Computed values

* Au3In3Sn2, (110) film, t_film ≈ 10 Å, surface ∥ parent {110}_tet: HSE06 density of states N(E) averaged over approximately EF ± 0.2 eV 0.313 states/eV per atom
* Sr2TeH2 in C2/m: r²SCAN directional harmonic mean hole mass ⟨1/mh*⟩⁻¹ 0.640 m_e
* Ni6AuIn4Bi in P-6m2, Sn substituting for In (site 2 of 3), 1 in 12: PET-OMat-S (machine-learned potential) substitutional energy -0.11 eV
* Ti3GaN2 in P63/mmc, Zr substituting for Ti (3-fold site), 1 in 24: GGA-PBEsol density of states N(E) averaged over approximately EF ± 0.4 eV 0.477 states/eV per atom